Calculated properties

According to scalar-relativistic r²SCAN, the isolated neutral Co–Lu diatomic system (lowest state identified, spin-unrestricted SCF) has a ⟨S²⟩ value at R = 0.3 Å of 1.43, a ⟨S²⟩ value at R = 0.35 Å of 6.01, a ⟨S²⟩ value at R = 0.4 Å of 6.01, a ⟨S²⟩ value at R = 0.45 Å of 2.04, a ⟨S²⟩ value at R = 0.5 Å of 2.01 and a ⟨S²⟩ value at R = 0.6 Å of 2.02.
According to scalar-relativistic r²SCAN, the isolated neutral Li–Tl diatomic system (lowest state identified, spin-unrestricted SCF) has a ⟨S²⟩ value at R = 0.4 Å of 2.01, a ⟨S²⟩ value at R = 0.45 Å of 2.01, a ⟨S²⟩ value at R = 0.5 Å of 2.01, a ⟨S²⟩ value at R = 0.6 Å of 2.01, a ⟨S²⟩ value at R = 0.7 Å of 2.01 and a ⟨S²⟩ value at R = 0.8 Å of 2.01.
According to scalar-relativistic r²SCAN, the isolated neutral Li–Ni diatomic system (lowest state identified, spin-unrestricted SCF) has a ⟨S²⟩ value at R = 0.3 Å of 0.75, a ⟨S²⟩ value at R = 0.35 Å of 0.75, a ⟨S²⟩ value at R = 0.4 Å of 0.75, a ⟨S²⟩ value at R = 0.45 Å of 0.75, a ⟨S²⟩ value at R = 0.5 Å of 0.75 and a ⟨S²⟩ value at R = 0.6 Å of 0.75.
At the scalar-relativistic r²SCAN level, the isolated neutral He–Au diatomic system (lowest state identified, spin-unrestricted SCF) shows a ⟨S²⟩ value at R = 0.1 Å of 0.75, a ⟨S²⟩ value at R = 0.125 Å of 0.75, a ⟨S²⟩ value at R = 0.15 Å of 0.75, a ⟨S²⟩ value at R = 0.2 Å of 0.75, a ⟨S²⟩ value at R = 0.25 Å of 0.75 and a ⟨S²⟩ value at R = 0.3 Å of 0.75.
According to scalar-relativistic r²SCAN, the isolated neutral Zn–Bi diatomic system (lowest state identified, spin-unrestricted SCF) has a ⟨S²⟩ value at R = 0.35 Å of 3.78, a ⟨S²⟩ value at R = 0.4 Å of 1.76, a ⟨S²⟩ value at R = 0.45 Å of 0.75, a ⟨S²⟩ value at R = 0.5 Å of 0.76, a ⟨S²⟩ value at R = 0.6 Å of 0.75 and a ⟨S²⟩ value at R = 0.7 Å of 0.75.
At the scalar-relativistic r²SCAN level, the isolated neutral P–V diatomic system (lowest state identified, spin-unrestricted SCF) shows a ⟨S²⟩ value at R = 0.15 Å of 0.00, a ⟨S²⟩ value at R = 0.2 Å of 0.00, a ⟨S²⟩ value at R = 0.25 Å of 0.00, a ⟨S²⟩ value at R = 0.3 Å of 2.00, a ⟨S²⟩ value at R = 0.35 Å of 0.00 and a ⟨S²⟩ value at R = 0.4 Å of 0.00.
According to scalar-relativistic r²SCAN, the isolated neutral In–Ba diatomic system (lowest state identified, spin-unrestricted SCF) has a ⟨S²⟩ value at R = 1.4 Å of 0.76, a ⟨S²⟩ value at R = 1.5 Å of 0.76, a ⟨S²⟩ value at R = 1.6 Å of 0.76, a ⟨S²⟩ value at R = 1.8 Å of 0.76, a ⟨S²⟩ value at R = 2 Å of 0.76 and a ⟨S²⟩ value at R = 2.2 Å of 0.76.
According to scalar-relativistic r²SCAN, the isolated neutral Ni–Xe diatomic system (lowest state identified, spin-unrestricted SCF) has a ⟨S²⟩ value at R = 0.7 Å of 0.23, a ⟨S²⟩ value at R = 0.8 Å of 0.00, a ⟨S²⟩ value at R = 0.9 Å of 0.00, a ⟨S²⟩ value at R = 1 Å of 0.00, a ⟨S²⟩ value at R = 1.1 Å of 0.00 and a ⟨S²⟩ value at R = 1.2 Å of 0.00.
At the scalar-relativistic r²SCAN level, the isolated neutral He–Ta diatomic system (lowest state identified, spin-unrestricted SCF) shows a ⟨S²⟩ value at R = 0.35 Å of 8.76, a ⟨S²⟩ value at R = 0.4 Å of 8.75, a ⟨S²⟩ value at R = 0.45 Å of 3.77, a ⟨S²⟩ value at R = 0.5 Å of 3.77, a ⟨S²⟩ value at R = 0.6 Å of 3.77 and a ⟨S²⟩ value at R = 0.7 Å of 3.77.
According to scalar-relativistic r²SCAN, the isolated neutral Ni–Sr diatomic system (lowest state identified, spin-unrestricted SCF) has a ⟨S²⟩ value at R = 1.2 Å of 0.00, a ⟨S²⟩ value at R = 1.3 Å of 0.00, a ⟨S²⟩ value at R = 1.4 Å of 0.00, a ⟨S²⟩ value at R = 1.5 Å of 0.00, a ⟨S²⟩ value at R = 1.6 Å of 0.00 and a ⟨S²⟩ value at R = 1.8 Å of 0.00.
According to scalar-relativistic r²SCAN, the isolated neutral Br–Kr diatomic system (lowest state identified, spin-unrestricted SCF) has a ⟨S²⟩ value at R = 0.7 Å of 0.75, a ⟨S²⟩ value at R = 0.8 Å of 0.75, a ⟨S²⟩ value at R = 0.9 Å of 0.75, a ⟨S²⟩ value at R = 1 Å of 0.75, a ⟨S²⟩ value at R = 1.1 Å of 0.75 and a ⟨S²⟩ value at R = 1.2 Å of 0.75.
At the scalar-relativistic r²SCAN level, an isolated pair of neutral Nb and Ag atoms (lowest electronic state found, spin-unrestricted) shows a ⟨S²⟩ value at R = 0.7 Å of 6.03, a ⟨S²⟩ value at R = 0.8 Å of 6.04, a ⟨S²⟩ value at R = 0.9 Å of 6.04, a ⟨S²⟩ value at R = 1 Å of 6.04, a ⟨S²⟩ value at R = 1.1 Å of 6.04 and a ⟨S²⟩ value at R = 1.2 Å of 6.03.
At the scalar-relativistic r²SCAN level, an isolated pair of neutral P and S atoms (lowest electronic state found, spin-unrestricted) shows a ⟨S²⟩ value at R = 0.4 Å of 3.76, a ⟨S²⟩ value at R = 0.45 Å of 3.76, a ⟨S²⟩ value at R = 0.5 Å of 3.76, a ⟨S²⟩ value at R = 0.6 Å of 0.75, a ⟨S²⟩ value at R = 0.7 Å of 0.75 and a ⟨S²⟩ value at R = 0.8 Å of 0.75.
According to scalar-relativistic r²SCAN, an isolated pair of neutral K and Mo atoms (lowest electronic state found, spin-unrestricted) has a ⟨S²⟩ value at R = 0.25 Å of 3.80, a ⟨S²⟩ value at R = 0.3 Å of 8.75, a ⟨S²⟩ value at R = 0.35 Å of 3.77, a ⟨S²⟩ value at R = 0.4 Å of 3.76, a ⟨S²⟩ value at R = 0.45 Å of 3.75 and a ⟨S²⟩ value at R = 0.5 Å of 0.77.
According to scalar-relativistic r²SCAN, the isolated neutral Ti–Cd diatomic system (lowest state identified, spin-unrestricted SCF) (remark: the basis may hold a barely bound electron too tightly) has a ⟨S²⟩ value at R = 0.25 Å of 2.00.
At the scalar-relativistic r²SCAN level, an isolated pair of neutral Al and Tl atoms (lowest electronic state found, spin-unrestricted) shows a ⟨S²⟩ value at R = 1.2 Å of 2.02, a ⟨S²⟩ value at R = 1.3 Å of 2.02, a ⟨S²⟩ value at R = 1.4 Å of 2.02, a ⟨S²⟩ value at R = 1.5 Å of 2.03, a ⟨S²⟩ value at R = 1.6 Å of 2.03 and a ⟨S²⟩ value at R = 1.8 Å of 2.04.